Relaxed structures from a DFT study of W on Hf's site near the interface of amorphous HfO2 on monolayer WS2

They can include metastable forms and reference structures, such as a clean host or a free molecule. Learned potentials proposed many of the starting structures, and made any amorphous part.

A periodic cell (H8Hf45O96S32W17), relaxed in r2SCAN+rVV10:
198
Lattice="12.6808 0 0 0 10.9819 0 0 0 19.6542" pbc="T T T"
S 7.639 1.422 1.328
S 1.35 1.425 1.53
S 4.512 1.427 1.54
S 9.276 4.142 1.528
S 12.44 4.142 1.532
S 6.115 4.156 1.527
S 1.357 6.899 1.514
S 4.499 6.938 1.533
S 7.689 6.936 1.482
S 10.867 6.888 1.471
S 2.947 9.673 1.515
S 6.1 9.702 1.537
S 9.306 9.725 1.524
S 12.488 9.659 1.489
S 10.844 1.4 1.58
S 2.929 4.161 1.55
W 10.926 8.713 3.036
W 2.917 0.503 3.101
W 12.483 0.463 3.092
W 6.188 0.58 3.086
W 9.083 0.631 3.075
W 7.689 3.125 3.068
W 1.344 3.249 3.113
W 4.522 3.258 3.095
W 10.857 3.252 3.113
W 2.941 5.995 3.097
W 6.12 6.032 3.062
W 9.26 6.022 3.051
W 12.439 5.988 3.074
W 1.368 8.733 3.069
W 4.512 8.762 3.091
W 7.691 8.758 3.05
S 9.297 9.683 4.548
S 6.139 4.18 4.617
S 9.24 4.176 4.641
S 1.353 6.906 4.643
S 4.543 6.922 4.641
S 7.697 6.947 4.617
S 10.841 6.909 4.616
S 12.473 9.615 4.621
S 6.126 9.685 4.644
S 1.334 1.413 4.665
S 4.531 1.424 4.65
S 10.814 1.382 4.666
S 2.957 4.17 4.674
S 12.436 4.18 4.664
S 2.935 9.651 4.657
S 7.635 1.459 4.818
H 8.965 10.138 6.619
H 11.431 7.356 6.778
H 8.98 3.372 7.127
H 6.354 5.447 7.221
O 2.496 1.627 7.343
O 12.179 7.45 7.394
O 9.211 10.701 7.37
O 11.998 10.668 7.379
Hf 10.751 1.165 7.467
O 12.105 2.553 7.542
O 1.646 4.63 7.644
O 6.608 6.294 7.606
O 3.63 6.596 7.58
O 5.329 3.739 7.779
O 4.213 9.749 7.856
O 8.947 2.86 7.959
O 1.939 9.779 8.11
Hf 3.657 4.723 8.237
O 4.846 0.956 8.429
O 11.055 4.951 8.369
W 3.066 0.337 8.45
Hf 1.097 2.807 8.484
O 7.53 8.953 8.486
Hf 12.579 9.205 8.48
Hf 0.132 5.767 8.553
Hf 6.692 2.664 8.7
Hf 3.27 8.09 8.719
Hf 5.936 10.127 8.879
O 1.317 7.456 9.084
O 7.36 0.664 9.154
Hf 7.197 7.02 9.274
O 10.396 0.735 9.404
O 1.21 1.023 9.383
O 9.112 6.406 9.402
O 10.7 8.85 9.419
Hf 9.072 10.055 9.375
O 3.028 3.187 9.55
O 7.453 4.409 9.561
Hf 9.614 4.387 9.595
O 5.272 8.057 9.593
O 0.651 4.182 9.992
O 3.644 5.6 10.091
O 3.192 0.054 10.314
O 12.161 6.5 10.404
O 0.47 9.627 10.407
O 5.915 2.55 10.522
O 11.092 3.187 10.607
O 8.432 8.514 10.841
O 5.794 10.508 10.808
O 3.066 8.204 10.861
O 8.492 2.622 10.961
Hf 10.185 7.334 10.957
O 6.529 6.221 11.108
Hf 0.883 7.823 11.225
Hf 1.115 0.444 11.305
Hf 10.244 1.551 11.297
O 8.785 10.929 11.274
Hf 2.834 4.011 11.4
O 10.22 5.328 11.398
Hf 4.614 6.833 11.406
Hf 7.025 1.067 11.467
Hf 6.817 4.165 11.586
Hf 12.149 4.67 11.682
Hf 4.078 10.083 11.923
O 1.484 5.525 11.953
O 1.786 2.273 12.079
O 11.626 8.207 12.124
O 11.991 0.732 12.174
O 4.814 4.425 12.185
O 5.296 8.537 12.493
O 2.119 10.242 12.537
Hf 8.218 9.281 12.766
O 4.613 0.585 13.023
O 6.803 2.466 13.049
O 8.181 4.664 13.045
O 9.256 7.384 12.994
O 1.468 7.903 13.088
O 3.726 6.593 13.238
O 7.161 10.903 13.236
O 9.764 1.699 13.278
O 12.308 3.566 13.364
O 9.929 9.821 13.488
O 2.76 4.04 13.637
O 12.168 6.135 13.659
Hf 1.764 6.085 14.04
Hf 11.027 7.943 14.082
Hf 11.133 0.37 14.155
Hf 1.325 2.598 14.166
O 6.006 5.957 14.181
Hf 8.505 3.008 14.334
Hf 8.049 6.282 14.415
Hf 5.056 7.778 14.396
O 7.193 8.312 14.425
Hf 1.59 9.45 14.44
Hf 5.9 0.882 14.522
Hf 4.606 4.497 14.477
O 12.228 9.601 14.528
O 1.703 0.551 14.672
O 3.559 9.108 14.846
O 4.75 2.505 15.109
O 9.988 6.175 15.147
Hf 11.544 4.783 15.207
O 12.421 1.767 15.341
O 0.923 4.56 15.334
O 1.349 7.533 15.423
O 10.174 3.269 15.457
O 7.791 4.535 15.519
O 3.381 5.776 15.527
O 7.501 1.786 15.591
O 5.692 10.256 15.686
O 10.155 0.538 15.811
O 9.937 8.704 15.878
O 2.245 2.611 16.111
O 11.973 6.546 16.441
O 5.229 7.767 16.402
O 7.853 6.922 16.491
O 5.275 4.508 16.577
Hf 1.27 0.732 16.731
Hf 7.082 8.873 16.675
O 1.629 9.677 16.655
Hf 3.891 9.519 16.886
Hf 11.205 2.088 17.057
Hf 4.213 2.488 17.099
Hf 10.159 7.118 17.146
O 8.071 10.528 17.131
O 11.81 4.088 17.17
O 3.33 0.538 17.285
Hf 1.211 3.996 17.321
Hf 0.809 7.732 17.302
O 12.061 0.122 17.384
Hf 7.205 5.066 17.362
Hf 10.242 10.189 17.381
Hf 3.793 5.995 17.496
Hf 7.714 1.533 17.614
O 3.04 7.92 17.811
O 5.757 1.598 17.901
O 1.607 5.929 17.879
O 0.53 2.215 18.01
O 11.58 8.472 17.953
O 7.864 3.428 18.116
O 3.232 4.009 18.06
O 9.751 1.241 18.197
O 9.152 5.662 18.24
O 5.637 9.39 18.172
O 8.915 8.524 18.256
O 5.666 6.026 18.526
H 9.509 4.954 18.793
H 5.827 10.123 18.775
H 8.824 8.461 19.218
H 5.803 6.604 19.289

A periodic cell (H8Hf45O96S32W17, net moment 2 μB), relaxed in r2SCAN+rVV10:
198
Lattice="12.6808 0 0 0 10.9819 0 0 0 19.6542" pbc="T T T"
S 7.694 1.451 1.441
S 1.41 1.428 1.527
S 4.556 1.437 1.536
S 9.342 4.149 1.508
S 6.142 4.174 1.514
S 12.51 4.152 1.519
S 1.419 6.911 1.512
S 4.555 6.942 1.547
S 7.735 6.924 1.486
S 10.925 6.891 1.466
S 3.009 9.68 1.519
S 6.159 9.69 1.532
S 9.359 9.697 1.51
S 12.546 9.664 1.486
S 10.914 1.408 1.554
S 2.982 4.171 1.553
W 9.325 6.002 3.041
W 10.976 8.716 3.029
W 2.978 0.517 3.103
W 6.175 0.545 3.087
W 12.535 0.476 3.085
W 9.212 0.572 3.065
W 1.401 3.249 3.11
W 7.733 3.245 3.061
W 4.572 3.264 3.1
W 10.916 3.26 3.091
W 2.99 6.005 3.102
W 6.162 6.013 3.071
W 12.499 5.997 3.064
W 1.425 8.742 3.072
W 4.582 8.77 3.094
W 7.749 8.751 3.054
S 10.871 1.398 4.635
S 6.173 4.188 4.638
S 9.32 4.184 4.632
S 1.4 6.917 4.649
S 4.592 6.928 4.647
S 7.76 6.93 4.616
S 10.899 6.908 4.601
S 12.524 9.623 4.615
S 9.364 9.652 4.562
S 1.387 1.413 4.666
S 4.574 1.431 4.661
S 7.706 1.471 4.695
S 2.998 4.178 4.675
S 12.492 4.187 4.651
S 2.997 9.66 4.657
S 6.184 9.674 4.653
H 8.926 10.13 6.656
H 8.971 3.457 7.167
H 11.124 7.23 7.156
O 2.568 1.919 7.343
O 11.829 10.699 7.267
O 12.004 2.583 7.391
H 6.303 5.468 7.371
O 9.076 10.775 7.361
Hf 10.629 1.202 7.492
O 12.029 7.388 7.454
O 1.661 9.207 7.501
O 6.713 6.326 7.562
O 1.632 4.69 7.677
O 3.677 6.658 7.675
O 8.89 2.869 7.941
O 5.337 3.902 7.85
O 5.227 1.214 8.279
Hf 3.62 4.809 8.293
Hf 12.571 9.248 8.293
O 3.929 10.187 8.33
Hf 0.938 2.853 8.394
O 11.023 4.939 8.436
O 7.503 8.987 8.493
Hf 0.108 5.79 8.641
Hf 3.051 8.291 8.566
W 3.368 1.115 8.737
Hf 6.708 2.71 8.695
Hf 5.908 10.204 8.894
O 1.321 7.356 9.221
O 7.431 0.664 9.271
O 1.092 1.127 9.322
Hf 7.172 7.049 9.284
O 10.387 0.747 9.415
O 9.095 6.429 9.446
O 10.635 8.822 9.426
Hf 9.051 10.05 9.402
O 5.279 8.144 9.52
O 3.091 3.019 9.596
O 7.451 4.466 9.61
Hf 9.59 4.405 9.685
O 0.616 4.176 9.956
O 3.643 5.474 10.214
O 0.465 9.721 10.227
O 3.166 0.49 10.539
O 5.951 2.566 10.528
O 12.153 6.514 10.51
O 11.109 3.181 10.64
O 3.024 8.409 10.725
O 5.694 10.616 10.803
O 8.375 8.519 10.867
O 8.525 2.653 10.97
Hf 10.173 7.35 10.964
O 6.389 6.232 11.097
Hf 1.069 0.52 11.22
Hf 4.528 7.052 11.233
Hf 0.814 7.989 11.19
Hf 10.26 1.55 11.32
O 8.83 10.913 11.323
Hf 7.077 1.075 11.44
O 10.218 5.333 11.432
Hf 2.918 3.941 11.526
Hf 6.784 4.183 11.611
Hf 12.167 4.658 11.709
Hf 3.984 10.21 11.948
O 1.482 5.351 12.018
O 1.705 2.304 12.127
O 11.604 8.308 12.133
O 11.973 0.727 12.204
O 4.848 4.148 12.339
O 5.183 8.607 12.489
O 1.973 10.207 12.464
Hf 8.208 9.277 12.78
O 9.253 7.386 13.005
O 1.499 7.859 13.03
O 6.847 2.421 13.06
O 8.173 4.668 13.051
O 3.729 6.529 13.069
O 4.46 0.613 13.17
O 7.068 10.857 13.178
O 9.756 1.691 13.301
O 12.247 3.56 13.425
O 12.152 6.141 13.646
O 9.896 9.823 13.55
O 2.773 3.991 13.715
Hf 1.78 6.062 14.001
Hf 11.018 7.936 14.088
Hf 11.117 0.356 14.171
Hf 1.288 2.581 14.186
O 6.003 5.917 14.171
Hf 8.511 3.014 14.329
Hf 4.98 7.694 14.326
Hf 8.03 6.281 14.417
O 7.141 8.293 14.395
Hf 1.565 9.431 14.401
Hf 5.899 0.877 14.505
Hf 4.636 4.433 14.484
O 12.212 9.585 14.557
O 1.678 0.527 14.672
O 3.536 9.092 14.811
O 4.78 2.483 15.181
Hf 11.54 4.776 15.2
O 9.97 6.159 15.151
O 0.928 4.562 15.343
O 12.408 1.742 15.376
O 3.452 5.872 15.441
O 1.329 7.524 15.38
O 10.163 3.261 15.49
O 7.775 4.527 15.53
O 7.51 1.781 15.585
O 5.683 10.293 15.71
O 10.142 0.532 15.841
O 9.912 8.695 15.892
O 2.233 2.579 16.129
O 5.209 7.779 16.349
O 11.962 6.549 16.418
O 7.828 6.923 16.488
O 5.263 4.516 16.602
Hf 7.047 8.872 16.626
O 1.619 9.659 16.636
Hf 1.249 0.707 16.735
Hf 3.877 9.503 16.844
Hf 11.194 2.083 17.077
Hf 4.203 2.441 17.136
Hf 10.149 7.105 17.139
O 11.807 4.085 17.18
O 8.047 10.508 17.168
O 3.314 0.516 17.309
Hf 1.204 3.977 17.321
Hf 0.803 7.724 17.263
O 12.043 0.108 17.421
Hf 7.182 5.066 17.361
Hf 3.791 5.997 17.447
Hf 10.225 10.172 17.394
Hf 7.716 1.535 17.573
O 1.611 5.923 17.84
O 3.04 7.912 17.794
O 5.767 1.569 17.95
O 0.517 2.201 18.028
O 3.228 4.005 18.049
O 11.581 8.453 17.952
O 7.818 3.427 18.147
O 9.725 1.247 18.222
O 9.141 5.651 18.239
O 5.616 9.367 18.162
O 8.926 8.502 18.271
O 5.644 6.081 18.516
H 9.507 4.902 18.727
H 5.813 10.177 18.655
H 5.788 6.8 19.145
H 8.825 8.383 19.223

A periodic cell (H8Hf45O96S32W17, charge -1, net moment 1 μB), relaxed in r2SCAN+rVV10:
198
Lattice="12.6808 0 0 0 10.9819 0 0 0 19.6542" pbc="T T T"
S 7.708 1.469 1.445
S 1.434 1.447 1.538
S 4.573 1.456 1.545
S 6.157 4.191 1.522
S 9.36 4.162 1.511
S 12.532 4.164 1.525
S 1.44 6.926 1.516
S 7.751 6.938 1.49
S 10.945 6.904 1.465
S 3.031 9.698 1.526
S 6.176 9.707 1.535
S 9.38 9.711 1.51
S 12.57 9.682 1.489
S 10.937 1.42 1.557
S 3.001 4.188 1.563
S 4.576 6.959 1.554
W 9.345 6.017 3.042
W 10.999 8.728 3.028
W 2.998 0.535 3.114
W 12.561 0.492 3.093
W 6.191 0.562 3.093
W 9.227 0.586 3.064
W 1.421 3.265 3.122
W 4.59 3.281 3.111
W 7.75 3.262 3.066
W 10.936 3.273 3.093
W 3.009 6.023 3.108
W 6.18 6.029 3.08
W 12.518 6.011 3.066
W 1.446 8.757 3.075
W 4.603 8.785 3.1
W 7.769 8.767 3.055
S 10.887 1.407 4.629
S 6.193 4.205 4.647
S 9.34 4.2 4.633
S 7.782 6.948 4.619
S 10.918 6.922 4.601
S 12.545 9.636 4.617
S 9.388 9.666 4.56
S 1.412 1.431 4.688
S 4.593 1.448 4.672
S 7.725 1.486 4.698
S 3.015 4.201 4.684
S 12.507 4.202 4.655
S 1.416 6.933 4.654
S 4.61 6.946 4.658
S 3.017 9.674 4.662
S 6.206 9.69 4.657
H 8.926 10.11 6.664
H 8.976 3.449 7.175
H 11.043 7.256 7.228
O 11.818 10.681 7.244
O 11.989 2.562 7.321
O 2.686 2.435 7.412
H 6.263 5.465 7.409
O 11.973 7.401 7.443
O 1.672 9.167 7.439
O 9.067 10.763 7.361
Hf 10.627 1.187 7.498
O 6.739 6.304 7.54
O 1.515 4.811 7.671
O 3.64 6.565 7.721
O 8.885 2.843 7.933
O 5.36 3.906 7.855
O 5.272 1.182 8.197
Hf 0.915 2.913 8.335
Hf 3.555 4.652 8.274
Hf 12.6 9.239 8.264
O 3.946 10.148 8.315
O 11.001 4.93 8.435
Hf 3.059 8.255 8.54
O 7.501 8.964 8.499
W 3.391 1.162 8.71
Hf 6.703 2.682 8.676
Hf 0.069 5.831 8.668
Hf 5.893 10.195 8.884
O 1.145 1.174 9.239
O 1.26 7.435 9.22
O 7.444 0.645 9.286
Hf 7.162 7.021 9.276
O 10.394 0.731 9.419
O 10.632 8.806 9.432
Hf 9.046 10.03 9.407
O 9.095 6.428 9.457
O 5.275 8.103 9.517
O 7.459 4.457 9.605
O 3.124 3.033 9.714
Hf 9.585 4.395 9.695
O 0.591 4.2 9.949
O 3.624 5.458 10.213
O 0.433 9.778 10.19
O 3.128 0.434 10.536
O 5.959 2.55 10.517
O 11.11 3.168 10.64
O 12.162 6.534 10.569
O 3.011 8.385 10.715
O 5.676 10.613 10.797
O 8.373 8.511 10.877
O 8.531 2.647 10.981
Hf 10.174 7.344 10.972
O 6.387 6.207 11.101
Hf 1.096 0.556 11.153
Hf 4.515 7.02 11.207
Hf 0.803 8.068 11.193
Hf 10.27 1.537 11.323
O 8.839 10.9 11.332
Hf 7.078 1.053 11.423
O 10.216 5.324 11.434
Hf 2.946 3.942 11.546
Hf 6.792 4.163 11.599
Hf 12.174 4.652 11.707
Hf 3.941 10.19 11.905
O 1.688 2.307 12.138
O 1.471 5.309 12.055
O 11.981 0.728 12.203
O 11.59 8.34 12.15
O 4.873 4.131 12.366
O 1.904 10.175 12.432
O 5.163 8.587 12.476
Hf 8.207 9.269 12.782
O 9.251 7.375 13.014
O 1.497 7.838 13.027
O 6.844 2.392 13.056
O 8.165 4.654 13.058
O 3.728 6.496 13.07
O 4.409 0.558 13.193
O 7.047 10.835 13.163
O 9.755 1.681 13.306
O 12.229 3.555 13.438
O 9.885 9.82 13.571
O 2.783 3.966 13.747
O 12.138 6.142 13.662
Hf 1.777 6.047 14.001
Hf 11.015 7.931 14.093
Hf 11.124 0.348 14.159
Hf 1.278 2.571 14.177
O 6 5.918 14.194
Hf 8.501 2.992 14.325
Hf 4.969 7.689 14.305
Hf 8.024 6.269 14.419
O 7.139 8.287 14.397
Hf 1.555 9.421 14.387
Hf 5.87 0.859 14.476
Hf 4.638 4.425 14.491
O 12.206 9.575 14.575
O 1.672 0.512 14.669
O 3.518 9.069 14.816
O 4.783 2.473 15.186
Hf 11.531 4.763 15.2
O 9.96 6.146 15.164
O 0.919 4.551 15.346
O 12.405 1.728 15.38
O 1.31 7.515 15.379
O 10.151 3.247 15.496
O 7.767 4.511 15.534
O 3.442 5.861 15.451
O 7.498 1.762 15.579
O 5.674 10.286 15.706
O 10.145 0.518 15.839
O 9.904 8.681 15.899
O 2.228 2.562 16.133
O 5.203 7.776 16.34
O 11.955 6.525 16.439
O 7.82 6.913 16.495
O 5.257 4.502 16.616
Hf 7.035 8.862 16.608
O 1.615 9.646 16.641
Hf 1.243 0.693 16.731
Hf 3.868 9.486 16.837
Hf 11.187 2.067 17.074
Hf 4.197 2.423 17.134
Hf 10.144 7.092 17.145
O 11.801 4.066 17.183
O 8.039 10.492 17.174
O 3.31 0.501 17.31
Hf 1.199 3.96 17.318
Hf 0.798 7.711 17.261
O 12.039 0.097 17.43
Hf 7.174 5.054 17.36
Hf 3.782 5.981 17.448
Hf 10.222 10.16 17.39
Hf 7.707 1.522 17.559
O 1.608 5.907 17.846
O 3.036 7.897 17.799
O 5.762 1.556 17.957
O 0.516 2.186 18.032
O 11.583 8.445 17.951
O 7.807 3.414 18.148
O 3.222 3.986 18.053
O 9.713 1.237 18.22
O 9.134 5.638 18.245
O 5.611 9.354 18.16
O 8.937 8.491 18.284
O 5.638 6.082 18.519
H 5.81 10.17 18.641
H 9.5 4.88 18.718
H 5.785 6.836 19.104
H 8.837 8.371 19.236

A periodic cell (H8Hf45O96S32W17), relaxed in r2SCAN+rVV10:
198
Lattice="12.6808 0 0 0 10.9819 0 0 0 19.6542" pbc="T T T"
S 1.439 1.48 1.534
S 4.587 1.486 1.536
S 7.75 1.479 1.498
S 10.955 1.483 1.528
S 6.172 4.22 1.52
S 9.368 4.205 1.508
S 12.543 4.209 1.517
S 1.445 6.964 1.513
S 7.754 6.965 1.493
S 10.952 6.95 1.473
S 3.031 9.728 1.52
S 6.178 9.736 1.525
S 9.362 9.734 1.493
S 12.56 9.723 1.479
S 3.018 4.222 1.553
S 4.579 6.988 1.552
W 9.354 6.052 3.044
W 10.971 8.792 3.023
W 12.532 0.544 3.082
W 3.013 0.564 3.103
W 6.18 0.567 3.092
W 9.341 0.572 3.059
W 1.436 3.307 3.109
W 4.604 3.309 3.106
W 7.772 3.311 3.066
W 10.946 3.314 3.088
W 3.01 6.051 3.106
W 6.184 6.056 3.079
W 12.532 6.051 3.064
W 1.442 8.794 3.069
W 4.61 8.819 3.098
W 7.761 8.797 3.055
S 7.768 1.487 4.642
S 10.917 1.465 4.636
S 6.203 4.233 4.646
S 9.353 4.239 4.634
S 1.42 6.974 4.65
S 7.782 6.975 4.619
S 10.93 6.972 4.593
S 9.374 9.687 4.572
S 12.535 9.681 4.61
S 1.412 1.462 4.655
S 4.6 1.478 4.67
S 3.028 4.226 4.681
S 12.523 4.242 4.652
S 4.612 6.975 4.656
S 3.013 9.71 4.657
S 6.205 9.719 4.664
H 8.94 10.15 6.682
H 8.994 3.449 7.192
O 2.578 1.933 7.326
H 11.037 7.228 7.319
O 11.814 10.671 7.255
O 12.038 2.572 7.367
H 6.294 5.444 7.394
O 9.08 10.81 7.37
O 6.732 6.299 7.543
O 11.979 7.379 7.47
O 1.643 9.14 7.461
Hf 10.663 1.203 7.556
O 1.617 4.704 7.67
O 3.685 6.628 7.677
O 5.332 3.882 7.842
O 8.896 2.834 7.941
O 5.265 1.161 8.221
Hf 3.607 4.772 8.303
Hf 12.573 9.232 8.296
O 3.949 10.13 8.287
Hf 0.975 2.833 8.404
O 10.995 4.92 8.427
Hf 3.049 8.265 8.549
O 7.521 8.964 8.476
Hf 0.093 5.765 8.639
W 3.372 1.073 8.703
Hf 6.687 2.664 8.681
Hf 5.914 10.18 8.877
O 1.312 7.333 9.22
O 7.447 0.642 9.29
O 0.979 1.113 9.332
Hf 7.168 7.027 9.275
O 9.093 6.42 9.448
O 10.627 8.808 9.427
Hf 9.044 10.038 9.414
O 10.409 0.719 9.452
O 5.294 8.115 9.524
O 3.028 3.036 9.598
O 7.446 4.443 9.602
Hf 9.578 4.393 9.693
O 0.585 4.178 9.952
O 3.641 5.468 10.219
O 0.46 9.693 10.229
O 3.134 0.473 10.512
O 5.939 2.543 10.517
O 12.138 6.505 10.512
O 11.092 3.169 10.651
O 3.025 8.392 10.715
O 5.673 10.614 10.787
O 8.367 8.51 10.869
O 8.515 2.639 10.991
Hf 10.169 7.339 10.966
O 6.391 6.21 11.098
Hf 1.053 0.51 11.21
Hf 4.53 7.037 11.228
Hf 0.816 7.967 11.185
Hf 10.254 1.541 11.346
O 8.829 10.898 11.34
Hf 7.065 1.052 11.434
O 10.206 5.323 11.438
Hf 2.908 3.924 11.513
Hf 6.776 4.16 11.598
Hf 12.157 4.648 11.707
Hf 3.964 10.2 11.915
O 1.472 5.336 12.018
O 1.689 2.288 12.133
O 11.599 8.292 12.143
O 11.963 0.71 12.228
O 4.841 4.127 12.338
O 5.165 8.599 12.489
O 1.962 10.185 12.461
Hf 8.204 9.264 12.781
O 9.243 7.371 13.008
O 1.496 7.838 13.03
O 6.831 2.398 13.06
O 8.156 4.651 13.053
O 3.727 6.508 13.074
O 4.431 0.586 13.169
O 7.047 10.832 13.171
O 9.748 1.671 13.324
O 12.232 3.545 13.429
O 12.143 6.124 13.649
O 9.889 9.805 13.564
O 2.761 3.973 13.717
Hf 1.774 6.042 13.998
Hf 11.014 7.917 14.087
Hf 11.113 0.333 14.183
Hf 1.275 2.564 14.181
O 5.991 5.905 14.184
Hf 8.496 2.997 14.323
Hf 4.969 7.684 14.32
Hf 8.017 6.263 14.414
O 7.133 8.28 14.396
Hf 1.56 9.414 14.393
Hf 5.875 0.858 14.488
Hf 4.624 4.416 14.474
O 12.205 9.56 14.575
O 1.664 0.508 14.676
O 3.523 9.072 14.826
O 4.77 2.469 15.181
Hf 11.528 4.755 15.197
O 9.957 6.141 15.152
O 0.915 4.543 15.344
O 12.397 1.725 15.385
O 3.438 5.845 15.446
O 1.325 7.505 15.38
O 10.146 3.245 15.499
O 7.766 4.508 15.534
O 7.495 1.761 15.575
O 5.676 10.28 15.711
O 10.13 0.515 15.855
O 9.889 8.683 15.904
O 2.225 2.559 16.133
O 5.202 7.765 16.349
O 11.951 6.534 16.412
O 7.815 6.905 16.49
O 5.253 4.493 16.614
Hf 7.039 8.858 16.61
O 1.611 9.641 16.645
Hf 1.24 0.688 16.736
Hf 3.867 9.482 16.847
Hf 11.182 2.066 17.079
Hf 4.197 2.423 17.134
Hf 10.136 7.085 17.132
O 11.796 4.069 17.185
O 8.036 10.489 17.194
O 3.307 0.498 17.316
Hf 1.194 3.957 17.318
Hf 0.794 7.706 17.257
O 12.032 0.092 17.435
Hf 7.166 5.048 17.358
Hf 3.778 5.974 17.444
Hf 10.216 10.152 17.404
Hf 7.711 1.522 17.551
O 1.6 5.903 17.846
O 3.034 7.891 17.804
O 5.766 1.553 17.958
O 0.508 2.185 18.036
O 11.573 8.432 17.956
O 3.217 3.981 18.056
O 9.711 1.239 18.237
O 7.804 3.413 18.157
O 9.128 5.641 18.249
O 5.613 9.35 18.165
O 8.922 8.476 18.285
O 5.631 6.08 18.523
H 5.818 10.179 18.622
H 9.499 4.867 18.691
H 5.777 6.866 19.064
H 8.794 8.279 19.219

A periodic cell (H8Hf45O96S32W17, charge +1, net moment 1 μB), relaxed in r2SCAN+rVV10:
198
Lattice="12.6808 0 0 0 10.9819 0 0 0 19.6542" pbc="T T T"
S 1.369 1.5 1.522
S 4.526 1.504 1.524
S 7.696 1.498 1.505
S 10.886 1.507 1.534
S 2.95 4.244 1.545
S 6.113 4.236 1.515
S 9.303 4.221 1.518
S 12.471 4.231 1.52
S 1.375 6.983 1.509
S 4.515 7.008 1.541
S 7.694 6.983 1.491
S 10.883 6.969 1.48
S 2.962 9.748 1.512
S 6.11 9.749 1.527
S 12.482 9.744 1.48
S 9.297 9.761 1.499
W 10.895 8.812 3.029
W 2.947 0.586 3.091
W 6.118 0.588 3.086
W 9.284 0.592 3.073
W 12.467 0.571 3.078
W 1.366 3.326 3.1
W 4.54 3.328 3.094
W 7.703 3.328 3.071
W 10.885 3.333 3.099
W 2.951 6.077 3.098
W 6.118 6.076 3.072
W 9.286 6.071 3.051
W 12.468 6.071 3.068
W 1.373 8.818 3.06
W 4.535 8.831 3.094
W 7.7 8.816 3.053
S 1.347 1.485 4.64
S 7.7 1.504 4.646
S 6.131 4.255 4.64
S 9.283 4.256 4.639
S 1.364 6.995 4.643
S 7.709 6.994 4.621
S 10.862 6.991 4.596
S 2.939 9.733 4.649
S 6.136 9.733 4.65
S 9.302 9.705 4.577
S 12.466 9.705 4.608
S 4.537 1.497 4.656
S 10.866 1.484 4.659
S 2.964 4.245 4.667
S 12.465 4.259 4.659
S 4.547 6.996 4.652
H 8.942 10.156 6.701
H 11.275 7.263 6.988
O 2.542 1.672 7.214
H 9.136 3.357 7.158
H 6.344 5.357 7.436
O 12.138 7.37 7.41
O 11.957 10.61 7.387
O 9.187 10.773 7.399
Hf 10.78 1.172 7.617
O 12.234 2.457 7.623
O 6.619 6.269 7.623
O 3.608 6.671 7.602
O 4.309 9.695 7.612
O 5.306 3.813 7.733
O 1.663 4.589 7.653
O 9.094 2.782 7.941
O 1.885 9.69 8.031
W 3.134 0.259 8.165
Hf 3.657 4.805 8.235
O 5.007 1.024 8.271
O 11.045 4.905 8.369
Hf 1.259 2.734 8.528
O 7.455 9.009 8.489
Hf 12.583 9.146 8.477
Hf 0.133 5.697 8.575
Hf 6.501 2.544 8.712
Hf 3.258 8.187 8.758
Hf 5.833 10.179 8.955
O 1.307 7.407 9.092
O 7.377 0.668 9.234
Hf 7.161 7.093 9.275
O 9.056 6.358 9.403
O 10.649 8.813 9.403
Hf 9.019 10.054 9.415
O 10.444 0.681 9.494
O 1.569 0.934 9.454
O 3.1 3.211 9.545
O 7.443 4.255 9.544
Hf 9.576 4.351 9.594
O 5.237 8.036 9.64
O 3.696 10.407 9.899
O 0.703 4.121 10.036
O 3.597 5.591 10.107
O 12.135 6.443 10.399
O 0.45 9.594 10.41
O 5.855 2.496 10.574
O 11.087 3.155 10.608
O 8.409 8.495 10.826
Hf 10.152 7.306 10.932
O 3.025 8.087 10.934
O 6.04 10.354 10.945
O 8.489 2.615 11.087
O 6.528 6.176 11.066
Hf 0.878 7.755 11.214
Hf 1.046 0.401 11.326
O 8.805 10.913 11.32
Hf 10.22 1.55 11.362
Hf 2.774 4.002 11.373
O 10.191 5.296 11.397
Hf 4.6 6.745 11.428
Hf 7.024 1.056 11.533
Hf 6.808 4.14 11.563
Hf 12.116 4.64 11.682
Hf 4.154 9.97 11.806
O 1.442 5.537 11.962
O 1.739 2.247 12.069
O 11.594 8.163 12.113
O 11.966 0.703 12.226
O 4.788 4.461 12.177
O 5.301 8.454 12.514
O 2.196 10.287 12.451
Hf 8.174 9.279 12.755
O 4.691 0.543 12.889
O 9.21 7.377 12.988
O 6.746 2.494 13.09
O 8.148 4.672 13.054
O 1.437 7.92 13.087
O 9.765 1.689 13.343
O 3.694 6.559 13.284
O 7.242 10.942 13.334
O 12.265 3.548 13.377
O 9.902 9.788 13.504
O 2.724 4.019 13.62
O 12.146 6.121 13.672
Hf 1.729 6.077 14.04
Hf 11 7.931 14.054
Hf 11.092 0.326 14.196
Hf 1.291 2.583 14.153
O 5.98 5.939 14.215
Hf 8.476 3.017 14.317
Hf 8.022 6.28 14.417
Hf 5.022 7.751 14.413
O 7.162 8.311 14.443
Hf 1.588 9.451 14.411
Hf 5.84 0.873 14.48
Hf 4.569 4.477 14.453
O 12.218 9.572 14.536
O 1.683 0.539 14.649
O 3.537 9.095 14.855
O 4.697 2.486 15.106
O 9.966 6.185 15.147
Hf 11.515 4.774 15.214
O 0.893 4.541 15.332
O 12.398 1.734 15.361
O 1.346 7.527 15.421
O 10.141 3.264 15.491
O 7.794 4.533 15.54
O 3.344 5.724 15.547
O 7.451 1.8 15.57
O 5.66 10.259 15.68
O 10.11 0.531 15.854
O 9.901 8.72 15.91
O 2.222 2.59 16.112
O 11.956 6.532 16.448
O 5.203 7.762 16.428
O 7.819 6.926 16.508
O 5.258 4.474 16.602
Hf 7.053 8.885 16.641
O 1.605 9.67 16.645
Hf 1.24 0.72 16.726
Hf 3.857 9.504 16.885
Hf 11.18 2.082 17.066
Hf 4.199 2.464 17.101
Hf 10.137 7.113 17.133
O 11.793 4.077 17.188
O 8.035 10.52 17.206
O 3.304 0.527 17.3
Hf 1.194 3.978 17.313
Hf 0.79 7.718 17.29
O 12.031 0.113 17.418
Hf 7.168 5.061 17.358
Hf 10.215 10.175 17.413
Hf 7.706 1.554 17.534
Hf 3.762 5.971 17.493
O 3.015 7.906 17.831
O 5.757 1.562 17.924
O 1.587 5.91 17.893
O 0.515 2.202 18.026
O 11.569 8.456 17.972
O 3.212 3.977 18.079
O 9.714 1.269 18.23
O 7.795 3.432 18.177
O 9.14 5.653 18.244
O 5.605 9.444 18.172
O 8.911 8.501 18.29
O 5.631 6.044 18.55
H 5.794 10.315 18.554
H 9.52 4.876 18.67
H 5.791 6.812 19.112
H 8.78 8.294 19.221
